Simulation summary

| formula | symmetry | functional | result |
|---|---|---|---|
| tetragonal Ag2Y3 | I4/mmm | r²SCAN | mean Bader charge (Y) 1.20 e; mean Bader charge (Ag) -1.70 e |
| tetragonal Bi4Pd15Sb | P4/mmm | r²SCAN | width of hyperbolic range 0.00 eV; mean interband ε2 from 800 to 2500 nm 24 |
| orthorhombic MnBa2Se3 | Cmcm | r2SCAN+rVV10 | magnetic moment 0.00 μB per atom |
| trigonal PdCaAsO6 | P312 | r²SCAN | site moments (Pd) 0.20 μB; site moments (O) 0.12 μB |
| orthorhombic Ba3P3O10Cl | Pca21 | r²SCAN | electrons per atom (filled shells, Cl 3p) 5.8; band centre from the valence band top (filled shells, Cl 3p) -0.95 eV |
| hexagonal Zn6NbSc2 | P6/mmm | r²SCAN | bulk modulus 105 GPa |
| Rb3MgHg2F9 | P-3m1 | r²SCAN | hole mass (in the ab plane) 4.1 m_e; hole mass (along c) 8.0 m_e |
| tetragonal SnGaMg6 | P4/mmm | r²SCAN | states at the Fermi level per eV per atom of its element (Ga 4s) 0.045; states at the Fermi level per eV per atom of its element (Ga 4p) 0.68; states at the Fermi level per eV per atom of its element (Sn 5s) 0.033; states at the Fermi level per eV per atom of its element (Sn 5p) 0.45 |